Relaxed structures from a DFT study of interstitial H in amorphous In-Ge oxide (In:Ge = 5:1)

They can include metastable forms and reference structures, such as a clean host or a free molecule. Learned potentials proposed many of the starting structures, and made any amorphous part.

A periodic cell (Ge10HIn50O95, charge +1), relaxed in r2SCAN:
156
Lattice="12.6658 0 0 0 12.6658 0 0 0 12.6658" pbc="T T T"
Ge 8.316 4.994 0.088
O 9.153 6.518 0.113
O 0.092 0.831 0.17
O 10.066 1.473 0.2
In 3.222 2.309 0.216
O 11.607 4.186 0.158
O 3.507 5.223 0.187
O 7.104 9.343 0.215
Ge 8.768 9.849 0.181
O 4.748 8.049 0.445
O 8.758 11.608 0.362
O 2.919 0.172 0.54
In 10.79 12.132 0.521
O 6.618 5.211 0.716
In 0.279 8.821 0.753
O 11.589 7.111 0.889
O 2.439 9.603 1
O 6.34 12.269 1.126
In 11.585 2.349 1.233
O 8.8 3.764 1.251
O 12.274 10.908 1.41
O 4.803 2.163 1.535
In 6.787 2.723 1.491
O 9.799 9.333 1.482
O 2.052 3.392 1.563
Ge 2.909 4.957 1.831
In 1.154 12.381 1.791
In 12.254 5.424 1.893
In 6.097 8.89 1.95
In 9.709 7.317 2.046
In 4.557 0.138 2.06
O 1.591 5.995 2.369
In 7.96 12.035 2.545
Ge 2.96 9.791 2.648
O 4.599 10.441 2.581
O 7.749 1.409 2.804
O 12.189 3.57 2.792
O 7.692 7.412 2.835
O 12.413 0.974 2.893
In 6.263 5.702 2.922
O 0.213 8.621 2.86
O 10.073 11.877 2.87
O 4.195 4.724 2.98
O 5.012 7.386 2.958
O 2.635 0.928 3.148
O 10.434 5.624 3.057
O 1.87 11.012 3.239
In 11.362 10.047 3.279
In 1.243 2.508 3.394
O 7.005 3.827 3.371
In 9.151 3.951 3.368
O 7.177 10.178 3.432
O 3.004 8.598 3.91
O 5.404 0.054 4.028
O 10.263 8.251 4.016
In 1.279 7.361 4.173
In 10.797 0.574 4.34
In 8.322 8.789 4.536
O 9.861 2.457 4.565
Ge 4.413 7.384 4.636
In 6.806 1.629 4.679
In 5.392 10.696 4.738
O 0.075 5.91 5.029
O 5.664 5.913 5.031
O 12.031 11.173 4.957
In 3.453 0.626 5.09
O 1.974 3.457 5.074
In 3.949 4.355 5.133
O 3.054 6.372 5.135
O 8.201 12.599 5.067
O 8.9 5.1 5.218
In 10.705 6.329 5.159
O 4.745 2.3 5.329
In 1.517 10.807 5.333
O 5.272 8.636 5.512
O 3.604 11.216 5.599
O 0.919 8.844 5.764
O 1.597 0.173 6.034
O 9.445 10.214 6.039
O 8.056 7.738 6.289
O 10.987 0.68 6.408
In 0.547 4.242 6.37
In 7.256 5.741 6.414
O 6.698 10.59 6.416
Ge 8.215 11.461 6.387
O 7.352 2.543 6.513
In 9.346 3.28 6.496
O 11.161 4.283 6.742
In 11.255 11.335 6.939
O 11.064 7.207 7.089
O 4.558 4.384 7.162
In 1.009 7.72 7.448
In 6.351 8.674 7.392
In 5.163 2.385 7.459
O 6.062 0.379 7.667
O 0.7 2.769 7.947
O 8.595 5.013 7.941
O 3.137 7.606 7.864
In 9.628 8.43 7.891
O 8.829 12.101 7.917
O 0.586 5.731 7.959
In 1.946 0.171 8.094
O 6.217 6.619 8.117
In 11.664 1.615 8.191
O 3.338 1.722 8.175
In 7.834 1.275 8.431
O 9.661 2.31 8.426
In 10.812 5.473 8.444
In 4.252 5.951 8.514
O 12.594 12.215 8.453
H 1.347 5.449 8.575
O 10.742 10.129 8.642
O 7.953 9.178 8.698
O 1.082 9.13 8.951
O 5.304 9.533 9.027
O 3.2 11.393 8.967
In 5.354 11.693 9.036
O 6.337 2.603 9.236
In 3.2 9.196 9.221
O 2.597 5.018 9.362
In 2.24 2.932 9.501
In 7.692 5.743 9.669
O 9.79 6.889 9.651
In 9.259 11.28 9.915
O 10.993 4.047 10.04
In 12.389 10.247 10.038
O 1.687 0.996 10.336
O 11.737 1.645 10.344
O 7.15 11.176 10.39
O 8.474 0.738 10.454
O 5.672 4.837 10.464
In 6.955 9.096 10.563
Ge 5.662 3.083 10.765
O 3.733 7.256 10.784
O 4.952 0.001 10.875
In 9.737 2.377 10.872
O 12.544 6.09 10.885
O 3.93 2.784 11.016
O 6.916 7.121 10.996
O 11.097 11.829 11.041
Ge 0.087 0.374 11.057
O 8.463 4.279 11.154
Ge 12.249 4.381 11.201
In 2.086 5.89 11.223
O 9.203 9.425 11.208
O 3.413 9.879 11.222
In 3.009 11.985 11.175
O 1.231 3.774 11.28
O 0.953 11.454 11.266
In 10.772 7.319 11.48
O 11.942 8.989 11.602
In 6.852 0.071 11.831
O 6.615 2.309 12.04
In 5.283 6.281 12.016
Ge 3.255 8.514 12.302
O 1.76 7.572 12.438

A periodic cell (Ge10HIn50O95, charge +1), relaxed in HSE06:
156
Lattice="12.6658 0 0 0 12.6658 0 0 0 12.6658" pbc="T T T"
O 0.101 0.797 0.138
O 11.623 4.182 0.134
Ge 8.29 4.987 0.082
O 9.159 6.492 0.105
O 10.104 1.476 0.188
In 3.272 2.277 0.242
O 3.493 5.264 0.192
O 7.111 9.363 0.225
Ge 8.771 9.867 0.189
O 8.797 11.616 0.408
O 4.73 8.053 0.473
In 10.821 12.135 0.474
O 2.926 0.158 0.555
O 6.609 5.253 0.703
In 0.255 8.807 0.766
O 11.578 7.098 0.891
O 2.413 9.585 1.022
O 6.375 12.286 1.126
In 11.64 2.342 1.185
O 8.764 3.754 1.241
O 12.261 10.919 1.414
In 6.791 2.701 1.517
O 2.091 3.376 1.549
O 9.799 9.317 1.468
O 4.822 2.125 1.571
Ge 2.897 4.961 1.82
In 1.153 12.376 1.802
In 12.231 5.415 1.886
In 6.093 8.895 1.942
In 9.693 7.313 2.024
In 4.58 0.1 2.059
O 1.565 5.971 2.363
O 4.589 10.435 2.574
In 7.982 12.037 2.556
O 12.214 3.555 2.741
Ge 2.954 9.785 2.654
O 7.691 7.416 2.819
O 12.425 0.977 2.881
O 7.718 1.397 2.853
In 6.251 5.711 2.912
O 0.182 8.62 2.868
O 10.07 11.856 2.947
O 4.171 4.746 2.984
O 10.403 5.616 3.033
O 5.039 7.398 2.982
O 2.622 0.924 3.152
O 1.863 11.003 3.24
O 7.005 3.859 3.34
In 11.354 10.054 3.292
In 1.258 2.517 3.378
In 9.129 3.95 3.358
O 7.17 10.178 3.43
O 2.992 8.557 3.869
O 5.387 0.025 4.031
O 10.236 8.257 4.003
In 1.261 7.347 4.162
In 10.819 0.596 4.328
O 9.878 2.467 4.536
In 8.3 8.778 4.509
Ge 4.411 7.372 4.642
In 6.781 1.563 4.723
In 5.397 10.675 4.745
O 0.027 5.899 4.979
O 5.657 5.904 5.034
O 12.052 11.128 4.992
In 3.446 0.592 5.071
O 1.95 3.485 5.054
In 3.936 4.345 5.129
In 10.678 6.351 5.117
O 8.166 12.571 5.107
O 8.909 5.081 5.227
O 3.05 6.375 5.153
O 4.726 2.265 5.348
In 1.519 10.793 5.331
O 5.239 8.632 5.526
O 3.598 11.187 5.553
O 0.976 8.819 5.773
O 1.635 0.138 6.065
O 9.444 10.204 6.082
O 8.002 7.757 6.254
O 11.005 0.689 6.384
In 0.532 4.272 6.359
In 7.269 5.76 6.4
O 6.686 10.577 6.428
Ge 8.205 11.437 6.419
O 7.359 2.517 6.509
In 9.346 3.253 6.464
O 11.168 4.216 6.799
In 11.267 11.366 6.949
O 4.541 4.358 7.147
O 10.918 7.132 7.06
In 1.229 7.742 7.448
In 6.321 8.668 7.402
In 5.141 2.369 7.471
O 6.06 0.385 7.7
In 9.621 8.476 7.842
O 0.712 2.808 7.945
O 0.696 5.788 7.872
O 3.286 7.642 7.908
O 8.814 12.103 7.937
O 8.546 4.999 7.951
In 1.959 0.169 8.117
O 6.225 6.61 8.106
O 3.329 1.729 8.21
In 11.678 1.663 8.164
In 7.829 1.292 8.437
O 9.66 2.298 8.396
In 10.685 5.454 8.417
O 12.597 12.267 8.444
H 1.409 5.476 8.511
In 4.291 5.907 8.507
O 10.768 10.137 8.635
O 7.947 9.154 8.681
O 1.149 9.116 8.976
O 3.22 11.401 8.992
O 5.336 9.563 9.056
In 5.363 11.71 9.069
O 6.307 2.6 9.248
In 3.257 9.206 9.297
O 2.63 5.038 9.378
In 2.232 2.95 9.507
In 7.683 5.771 9.68
O 9.768 6.883 9.67
In 9.275 11.313 9.92
O 10.973 4.057 10.037
In 12.401 10.198 10.036
O 1.69 1.002 10.338
O 11.734 1.645 10.32
O 7.172 11.204 10.4
O 8.47 0.772 10.462
O 5.659 4.853 10.47
In 6.995 9.122 10.557
Ge 5.654 3.103 10.774
O 3.709 7.297 10.829
In 9.752 2.382 10.868
O 12.539 6.1 10.877
O 4.947 12.655 10.906
Ge 0.086 0.369 11.01
O 3.929 2.796 11.047
O 6.884 7.153 10.977
O 11.104 11.829 11.016
O 8.434 4.282 11.149
O 1.215 3.804 11.241
Ge 12.24 4.398 11.175
In 2.079 5.907 11.223
O 9.19 9.479 11.208
O 0.948 11.451 11.203
In 3 11.99 11.183
O 3.413 9.898 11.277
In 10.78 7.291 11.474
O 11.921 8.977 11.61
In 6.846 0.093 11.829
In 5.275 6.312 12.016
O 6.582 2.323 12.059
Ge 3.237 8.514 12.331
O 1.738 7.58 12.445

A periodic cell (Ge10In50O95), relaxed in r2SCAN:
155
Lattice="12.6658 0 0 0 12.6658 0 0 0 12.6658" pbc="T T T"
Ge 8.306 4.982 0.06
O 9.164 6.5 0.093
O 0.084 0.781 0.168
In 3.181 2.323 0.193
O 3.53 5.229 0.157
O 7.09 9.348 0.193
Ge 8.764 9.828 0.159
O 8.755 11.577 0.404
O 10.008 1.324 0.455
O 4.741 8.029 0.461
O 2.897 0.176 0.55
In 10.81 12.05 0.602
O 6.624 5.25 0.685
In 0.269 8.748 0.812
O 11.628 6.991 0.99
O 2.414 9.539 1.046
O 6.356 12.339 1.133
In 11.622 2.356 1.154
O 8.75 3.709 1.191
O 9.829 9.294 1.418
O 4.773 2.159 1.502
In 6.752 2.687 1.484
O 12.302 10.865 1.472
O 2.088 3.43 1.572
Ge 2.953 4.997 1.812
In 1.148 12.384 1.825
In 6.087 8.894 1.933
In 9.682 7.299 2.023
In 4.541 0.145 2.051
In 12.343 5.635 2.407
O 1.745 6.122 2.378
In 7.989 12.055 2.531
O 12.244 3.614 2.609
O 4.6 10.465 2.553
Ge 2.969 9.802 2.666
O 7.758 1.426 2.834
O 7.655 7.438 2.79
O 12.426 1.008 2.914
In 6.251 5.722 2.9
O 0.211 8.596 2.923
O 10.092 11.826 2.94
O 4.224 4.724 2.974
O 10.276 5.572 3.047
O 4.982 7.406 2.962
O 2.631 0.944 3.159
O 6.939 3.823 3.317
In 9.068 3.866 3.324
O 1.884 11.022 3.271
In 1.249 2.538 3.373
In 11.366 10.02 3.355
O 7.178 10.2 3.411
O 5.401 0.064 4.018
O 10.22 8.249 3.971
O 3.035 8.663 3.976
In 1.323 7.443 4.293
In 10.813 0.583 4.364
O 9.873 2.454 4.546
In 8.294 8.792 4.517
O 12.627 5.906 4.587
In 6.793 1.61 4.699
Ge 4.427 7.397 4.652
In 5.419 10.711 4.73
O 1.946 3.536 5.042
O 5.647 5.935 5.014
O 12.078 11.118 5.027
In 3.445 0.618 5.099
In 3.957 4.369 5.123
In 10.605 6.241 5.134
O 8.214 12.607 5.101
O 8.769 5.052 5.162
O 3.057 6.402 5.189
O 4.708 2.301 5.323
In 1.558 10.784 5.382
O 5.292 8.659 5.502
O 3.641 11.223 5.608
O 1.014 8.829 5.907
O 1.614 0.148 6.064
O 9.459 10.214 6.072
O 7.992 7.748 6.249
O 11.077 0.711 6.413
In 0.578 4.24 6.431
In 7.217 5.733 6.424
O 6.71 10.601 6.42
Ge 8.23 11.467 6.418
O 7.306 2.584 6.487
In 9.327 3.328 6.463
O 11.156 4.39 6.491
O 10.933 7.267 6.925
In 11.297 11.396 7.002
O 4.617 4.402 7.138
In 5.201 2.397 7.443
In 6.321 8.678 7.394
In 1.249 7.636 7.563
O 6.116 0.389 7.663
O 0.485 5.787 7.801
In 9.612 8.509 7.8
O 0.777 2.66 7.899
O 8.63 5.056 7.886
O 3.337 7.654 7.896
O 8.87 12.109 7.942
In 1.906 0.239 8.127
O 6.251 6.635 8.136
O 3.397 1.71 8.204
In 11.621 1.734 8.27
O 9.626 2.324 8.287
In 10.978 5.606 8.296
In 7.867 1.295 8.473
In 4.324 5.915 8.567
O 12.57 12.288 8.551
O 7.948 9.176 8.672
O 10.785 10.132 8.665
O 5.337 9.589 9.048
O 3.187 11.418 8.982
In 5.339 11.747 9.033
O 1.154 9.038 9.084
O 6.339 2.586 9.246
In 3.264 9.215 9.307
In 2.291 2.96 9.489
O 11.307 3.952 9.514
O 2.75 4.988 9.466
In 7.826 5.809 9.64
O 9.878 6.877 9.639
In 9.299 11.312 9.939
In 12.391 10.144 10.104
O 1.662 1 10.35
O 11.658 1.622 10.418
O 7.174 11.236 10.361
O 8.534 0.786 10.504
O 5.721 4.846 10.46
In 6.975 9.136 10.54
Ge 5.681 3.101 10.767
O 3.731 7.309 10.803
O 4.949 0.002 10.898
Ge 0.052 0.321 11.036
O 3.963 2.757 11.021
Ge 12.238 4.196 10.958
O 12.519 5.947 10.975
O 6.945 7.146 10.96
O 8.521 4.294 11.117
O 11.109 11.782 11.1
In 9.733 2.364 11.213
In 2.052 5.867 11.212
O 9.172 9.474 11.168
In 2.994 12.002 11.178
O 1.233 3.7 11.287
O 3.459 9.915 11.301
O 0.953 11.416 11.255
In 10.836 7.165 11.519
O 11.888 8.914 11.677
In 6.857 0.078 11.827
O 6.658 2.326 12.03
In 5.302 6.306 11.974
O 11.157 3.734 12.265
Ge 3.249 8.498 12.313
O 1.732 7.58 12.389

A periodic cell (Ge10In50O95), relaxed in HSE06:
155
Lattice="12.6658 0 0 0 12.6658 0 0 0 12.6658" pbc="T T T"
O 0.091 0.753 0.148
Ge 8.29 4.976 0.06
O 9.183 6.468 0.107
In 3.228 2.28 0.224
O 3.53 5.255 0.169
O 7.105 9.355 0.187
Ge 8.775 9.835 0.153
O 8.794 11.571 0.443
O 10.041 1.319 0.489
O 4.737 8.038 0.46
O 2.904 0.154 0.566
In 10.838 12.049 0.589
O 6.624 5.286 0.676
In 0.267 8.733 0.828
O 11.637 6.978 1.009
O 2.408 9.522 1.049
In 11.678 2.349 1.116
O 6.38 12.33 1.115
O 8.727 3.701 1.187
O 9.834 9.271 1.392
O 4.797 2.112 1.533
In 6.762 2.662 1.502
O 12.299 10.878 1.492
O 2.131 3.408 1.569
Ge 2.956 4.989 1.809
In 6.085 8.898 1.908
In 1.147 12.39 1.85
In 4.569 0.101 2.047
In 9.69 7.296 2.017
In 12.342 5.631 2.421
O 1.739 6.092 2.382
O 4.6 10.46 2.536
In 8.011 12.05 2.517
O 12.28 3.614 2.556
Ge 2.972 9.8 2.657
O 7.664 7.439 2.771
O 12.427 1.023 2.914
O 7.723 1.399 2.864
In 6.246 5.724 2.89
O 0.216 8.609 2.927
O 4.218 4.732 2.98
O 10.273 5.576 3.05
O 5.021 7.415 2.969
O 10.092 11.818 3.002
O 2.611 0.947 3.167
O 6.948 3.844 3.285
In 9.055 3.893 3.318
O 1.899 11.019 3.27
In 1.255 2.55 3.37
In 11.383 10.028 3.384
O 7.173 10.203 3.397
O 3.046 8.637 3.934
O 5.389 0.043 4.016
O 10.21 8.27 3.963
In 10.787 0.631 4.347
In 1.336 7.441 4.284
O 9.855 2.486 4.531
In 8.276 8.774 4.458
O 12.611 5.941 4.563
Ge 4.44 7.389 4.645
In 6.775 1.57 4.728
In 5.432 10.697 4.731
O 1.913 3.566 5.037
O 5.653 5.931 5.013
In 3.441 0.589 5.079
In 3.941 4.363 5.12
In 10.611 6.242 5.131
O 12.123 11.052 5.076
O 8.194 12.612 5.135
O 8.768 5.072 5.162
O 3.072 6.404 5.176
O 4.686 2.274 5.336
In 1.583 10.756 5.384
O 5.272 8.656 5.51
O 3.65 11.201 5.57
O 1.08 8.8 5.908
O 1.653 0.105 6.093
O 9.469 10.247 6.096
O 7.969 7.793 6.207
O 11.098 0.724 6.375
In 9.308 3.352 6.449
In 7.237 5.784 6.413
O 6.713 10.598 6.423
Ge 8.223 11.474 6.441
O 7.291 2.579 6.483
In 0.568 4.238 6.459
O 11.15 4.408 6.481
O 10.867 7.268 6.922
In 11.337 11.443 7.002
O 4.552 4.377 7.131
In 5.179 2.393 7.449
In 6.304 8.68 7.396
In 1.276 7.643 7.576
O 6.105 0.398 7.694
In 9.608 8.619 7.686
O 0.461 5.823 7.768
O 0.779 2.678 7.906
O 8.612 5.077 7.882
O 3.34 7.651 7.938
O 8.84 12.122 7.966
In 1.91 0.247 8.143
O 6.231 6.633 8.107
O 3.39 1.714 8.238
O 9.622 2.316 8.23
In 11.617 1.77 8.271
In 10.956 5.627 8.288
In 7.856 1.322 8.474
In 4.32 5.897 8.545
O 12.559 12.374 8.551
O 7.949 9.114 8.656
O 10.802 10.172 8.651
O 3.185 11.418 8.986
In 5.326 11.753 9.045
O 1.152 9.052 9.078
O 5.34 9.604 9.051
O 6.312 2.582 9.256
In 3.265 9.223 9.32
In 2.298 2.961 9.508
O 11.345 3.96 9.466
O 2.765 4.987 9.488
In 7.863 5.835 9.649
O 9.897 6.806 9.707
In 9.303 11.357 9.947
In 12.367 10.096 10.125
O 1.656 0.994 10.356
O 11.632 1.623 10.422
O 7.175 11.251 10.357
O 8.521 0.812 10.514
O 5.719 4.851 10.475
In 7.006 9.151 10.523
Ge 5.678 3.115 10.777
O 3.718 7.314 10.831
Ge 12.24 4.175 10.927
O 6.936 7.164 10.932
O 4.923 12.639 10.911
Ge 0.04 0.316 10.999
O 12.54 5.917 10.998
O 3.968 2.76 11.058
O 8.503 4.281 11.127
O 11.104 11.785 11.096
In 2.061 5.854 11.232
O 9.164 9.533 11.153
O 0.93 11.41 11.202
In 2.968 11.987 11.182
In 9.721 2.345 11.272
O 1.224 3.685 11.267
O 3.421 9.906 11.306
In 10.868 7.107 11.547
O 11.874 8.884 11.698
In 6.823 0.086 11.811
O 6.631 2.324 12.045
In 5.306 6.327 11.961
O 11.161 3.711 12.234
Ge 3.237 8.486 12.316
O 1.723 7.573 12.396

A periodic cell (Ge10HIn50O95, charge +1), relaxed in r2SCAN:
156
Lattice="12.6658 0 0 0 12.6658 0 0 0 12.6658" pbc="T T T"
O 10.104 1.442 0.105
Ge 8.357 4.912 0.114
O 9.136 6.466 0.146
In 3.159 2.202 0.166
O 11.603 4.23 0.173
O 3.494 5.332 0.182
O 7.108 9.345 0.234
Ge 8.774 9.832 0.212
O 0.091 0.912 0.314
In 10.85 12.103 0.262
O 4.78 8.04 0.436
O 8.806 11.587 0.381
O 2.916 0.02 0.634
O 6.645 5.133 0.73
O 11.555 7.21 0.842
In 0.308 8.817 0.843
O 2.431 9.485 1.054
O 6.382 12.193 1.131
In 11.441 2.393 1.297
O 8.861 3.704 1.293
O 12.27 10.902 1.343
O 4.778 2.091 1.478
In 6.746 2.724 1.507
O 2.051 3.393 1.523
O 9.783 9.347 1.545
Ge 2.895 4.956 1.791
In 12.243 5.479 1.857
In 1.117 12.407 1.923
In 4.589 0.071 2.014
In 9.65 7.331 2.037
In 6.085 8.882 1.961
O 1.579 6.009 2.359
O 4.583 10.405 2.595
In 7.991 12.023 2.558
Ge 2.952 9.755 2.687
O 7.72 1.398 2.792
O 12.15 3.622 2.787
O 7.652 7.411 2.846
In 6.229 5.699 2.909
O 0.175 8.603 2.936
O 12.347 1.021 2.951
O 4.179 4.706 2.956
O 10.416 5.654 3.005
O 4.966 7.382 2.966
O 10.06 11.842 2.98
O 2.556 0.98 3.124
In 11.311 10.066 3.28
O 1.869 10.982 3.276
In 1.197 2.575 3.4
O 6.996 3.833 3.386
In 9.143 3.974 3.403
O 7.148 10.176 3.438
O 5.363 0.036 4.002
O 10.221 8.261 4.007
O 2.978 8.59 3.979
In 1.262 7.328 4.259
In 10.762 0.605 4.364
O 9.801 2.463 4.6
In 8.293 8.817 4.552
In 6.797 1.637 4.67
Ge 4.41 7.373 4.659
In 5.374 10.68 4.744
In 3.45 0.599 4.998
O 0.037 5.82 5.008
O 5.685 5.909 5.029
O 12.084 11.115 4.956
O 8.137 12.617 5.05
O 1.97 3.459 5.113
In 3.96 4.325 5.106
In 10.715 6.418 5.061
O 3.066 6.34 5.166
O 4.74 2.27 5.33
O 8.991 5.103 5.253
In 1.526 10.732 5.38
O 5.277 8.621 5.529
O 3.601 11.2 5.637
O 1.603 0.184 5.92
O 0.935 8.768 5.888
O 9.413 10.246 5.937
O 8.04 7.765 6.312
O 10.967 0.662 6.422
In 7.29 5.749 6.41
O 6.69 10.575 6.408
Ge 8.19 11.47 6.35
O 7.35 2.526 6.523
In 0.638 4.259 6.498
In 9.337 3.284 6.559
In 11.237 11.307 6.873
O 11.315 3.812 7.024
O 10.961 7.104 7.021
O 4.597 4.364 7.121
In 6.358 8.706 7.421
In 5.218 2.379 7.457
In 1.042 7.608 7.584
O 6.08 0.346 7.654
In 1.957 0.311 7.94
O 8.606 4.964 7.915
O 3.178 7.657 7.872
In 9.602 8.338 7.889
O 8.82 12.059 7.886
O 0.951 2.483 8.021
O 0.466 5.685 8.018
In 11.678 1.722 8.13
O 6.263 6.651 8.118
O 0.019 12.143 8.324
O 3.5 1.641 8.373
In 10.981 5.445 8.438
In 4.299 5.981 8.405
In 7.836 1.211 8.467
O 9.645 2.238 8.518
O 10.767 10.036 8.506
O 7.998 9.223 8.769
O 5.287 9.587 9.034
O 3.129 11.482 9.023
O 1.075 9.063 9.099
In 5.295 11.758 9.059
In 3.185 9.248 9.236
O 6.374 2.568 9.256
O 2.868 5.014 9.443
In 2.425 3.013 9.56
O 9.78 6.83 9.6
In 7.759 5.707 9.681
In 12.415 10.535 9.833
In 9.172 11.073 9.796
O 11.053 3.964 10.03
O 11.844 1.513 10.32
O 8.46 0.685 10.461
O 5.859 4.829 10.493
O 7.154 11.104 10.471
In 6.86 9.066 10.609
In 9.751 2.327 10.803
Ge 5.779 3.085 10.807
O 3.769 7.326 10.807
O 5.002 0.004 10.935
O 12.403 6.201 10.868
O 10.867 11.544 10.917
O 2.036 1.369 10.979
O 6.944 7.111 11.003
O 4.07 2.922 11.122
In 2.101 5.927 11.127
H 0.254 8.393 11.051
Ge 0.409 0.727 11.237
O 1.205 3.937 11.222
O 8.559 4.249 11.171
Ge 12.211 4.489 11.213
O 0.932 11.707 11.154
O 9.294 9.193 11.333
O 3.377 9.894 11.266
In 3.075 11.97 11.25
O 12.198 8.948 11.402
In 10.626 7.392 11.469
In 6.935 0.055 11.862
In 5.307 6.243 12.001
O 6.736 2.296 12.073
O 1.705 7.61 12.326
Ge 3.274 8.472 12.292

A periodic cell (Ge10HIn50O95, charge +1), relaxed in HSE06:
156
Lattice="12.6658 0 0 0 12.6658 0 0 0 12.6658" pbc="T T T"
O 10.143 1.445 0.073
Ge 8.348 4.906 0.119
In 3.196 2.181 0.189
O 11.622 4.231 0.164
O 3.503 5.356 0.2
O 9.152 6.445 0.152
Ge 8.794 9.835 0.232
In 10.882 12.106 0.19
O 0.105 0.905 0.301
O 7.129 9.353 0.25
O 4.78 8.053 0.44
O 8.866 11.58 0.418
O 2.932 0.01 0.645
O 6.651 5.164 0.73
O 11.555 7.209 0.844
In 0.301 8.811 0.845
O 2.421 9.46 1.054
O 6.438 12.204 1.119
In 11.467 2.388 1.268
O 8.842 3.699 1.299
O 12.255 10.92 1.336
O 4.798 2.049 1.501
In 6.755 2.701 1.527
O 2.083 3.381 1.518
O 9.781 9.329 1.566
Ge 2.891 4.955 1.793
In 12.229 5.478 1.851
In 1.104 12.411 1.938
In 4.631 0.024 1.982
In 9.645 7.321 2.038
In 6.1 8.871 1.96
O 1.563 5.984 2.354
O 4.591 10.392 2.569
In 8.013 12.021 2.573
O 12.16 3.616 2.75
Ge 2.96 9.75 2.672
O 7.703 1.386 2.831
O 12.315 1.027 2.941
In 6.231 5.7 2.912
O 7.66 7.41 2.851
O 0.171 8.61 2.929
O 4.165 4.715 2.967
O 10.407 5.645 3.001
O 4.995 7.38 2.974
O 2.5 0.988 3.131
O 10.037 11.809 3.094
In 11.313 10.062 3.289
O 1.883 10.979 3.258
In 1.186 2.587 3.39
O 6.996 3.845 3.364
In 9.127 3.98 3.409
O 7.149 10.172 3.443
O 2.983 8.564 3.932
O 5.341 0.017 3.979
O 10.219 8.252 4.014
In 1.263 7.327 4.248
In 10.739 0.645 4.362
In 8.307 8.826 4.548
O 9.803 2.494 4.618
In 6.767 1.604 4.698
Ge 4.418 7.365 4.654
In 5.386 10.666 4.738
In 3.44 0.572 4.962
O 0.021 5.837 4.989
O 5.684 5.907 5.032
O 12.125 11.039 4.978
O 1.935 3.486 5.1
In 3.937 4.316 5.101
In 10.706 6.415 5.054
O 8.089 12.613 5.08
O 3.073 6.343 5.162
O 4.718 2.242 5.341
O 8.975 5.117 5.25
In 1.548 10.708 5.364
O 5.258 8.618 5.536
O 3.606 11.178 5.583
O 1.639 0.146 5.937
O 0.997 8.742 5.885
O 9.4 10.258 5.946
O 8.02 7.797 6.31
O 10.991 0.638 6.404
In 7.29 5.792 6.403
O 6.676 10.575 6.419
Ge 8.176 11.464 6.367
O 7.341 2.508 6.53
In 0.606 4.279 6.478
In 9.31 3.319 6.572
In 11.256 11.293 6.851
O 11.294 3.846 7.026
O 10.904 7.079 7.013
O 4.552 4.343 7.107
In 6.344 8.716 7.43
In 5.191 2.372 7.467
In 1.098 7.622 7.588
O 6.061 0.355 7.692
In 1.954 0.311 7.944
O 8.546 4.966 7.91
O 3.202 7.666 7.91
In 9.595 8.337 7.889
O 8.788 12.069 7.897
O 0.928 2.495 8.02
O 0.472 5.718 7.98
In 11.673 1.718 8.11
O 6.237 6.663 8.101
O 0.025 12.137 8.309
O 3.469 1.656 8.382
In 11.007 5.468 8.447
In 4.292 5.967 8.372
In 7.823 1.231 8.468
O 9.648 2.233 8.496
O 10.772 10.033 8.48
O 8.005 9.227 8.771
O 3.137 11.491 9.031
O 1.094 9.086 9.08
O 5.301 9.606 9.053
In 5.287 11.761 9.074
O 6.342 2.569 9.265
In 3.199 9.261 9.256
O 2.896 5.013 9.46
In 2.412 3.024 9.562
O 9.776 6.826 9.597
In 7.757 5.703 9.687
In 12.423 10.537 9.812
In 9.175 11.061 9.763
O 11.053 3.971 10.028
O 11.853 1.507 10.305
O 8.444 0.731 10.461
O 5.876 4.832 10.525
O 7.199 11.103 10.5
In 6.892 9.075 10.617
In 9.761 2.336 10.786
Ge 5.776 3.096 10.821
O 12.368 6.216 10.85
O 3.772 7.33 10.835
O 10.859 11.532 10.869
O 2.047 1.389 10.996
O 6.939 7.123 10.98
O 5.007 12.624 10.958
O 4.073 2.924 11.146
In 2.135 5.917 11.147
H 0.26 8.394 11.068
O 0.93 11.733 11.12
Ge 0.427 0.751 11.225
O 1.193 3.973 11.195
O 8.557 4.248 11.178
Ge 12.202 4.513 11.205
O 3.347 9.89 11.276
In 3.068 11.964 11.26
O 12.205 8.954 11.404
O 9.31 9.185 11.36
In 10.621 7.395 11.47
In 6.947 0.069 11.85
In 5.32 6.264 12.006
O 6.713 2.301 12.093
O 1.7 7.602 12.319
Ge 3.268 8.464 12.298
